Calculated properties

LAK + Landauer transport predicts that the asymmetric 101° grain boundary (-1 -2 0)/(0 2 1) in C49 ZrSi2 (remark: the same calculation in r2SCAN missed its lab check on pure metals' clean boundaries; a form of nearly equal energy has another resistance; may not be converged) has a specific resistance of 5.79 fΩ m², a mean electron reflectivity seen from the (-1 -2 0) grain of 62.5 %, a mean electron reflectivity seen from the (0 2 1) grain of 68.0 % and a ballistic Landauer conductance per unit area of 0.1127 ×10¹⁵ S/m². r2SCAN + Boltzmann transport with a constant mean free path predicts that cubic LuH2 (r2SCAN-relaxed structure) (remark: this method missed its lab check) has an apparent Hall density at T = 295 K based on the magnitude of the average RH of 45.5 ×10²² cm⁻³ and a Hall mobility μH at 295 K per nanometer of mean free path of 0.0987 cm2/V·s. r2SCAN-D4/SMD//B3LYP-D4 predicts that H3O⁺-assisted Si–O bond cleavage by H3PO4 in the low-k organosilicate cluster model Si(CH3)3-OSiH3 in aqueous solution (direct reaction with 1 M pre-associated etchant without forming an adduct, 3 extra explicit solvent waters) (remark: this method missed its lab check; the change with temperature is unreliable) has a log10(k_Eyring/s⁻¹) per bond at 80 °C with 1 mol/L pre-associated etchant of -2.1 and a log10(k_Eyring/s⁻¹) per bond at 160 °C with 1 mol/L pre-associated etchant of -1.0. ωB97X-D3(BJ) predicts that the first-order saddle point on the gas-phase ligand-exchange pathway from MoF6 + AlH(CH3)2 to MoHF5 + Al(CH3)2F (reaction step 2 of 2 on the singlet potential energy surface) has a Mo–F separation for the bond that undergoes scission in the reaction of 2.25 Å, a MBO(Mo–F) for the bond broken during the reaction of 0.32, an Al–H separation for the bond that undergoes scission in the reaction of 2.16 Å, a MBO(Al–H) for the bond broken during the reaction of 0.08, a molybdenum–hydrogen distance for the bond that the reaction forms of 1.68 Å and a Mo–H Mayer BO (bond made in the reaction) of 0.84.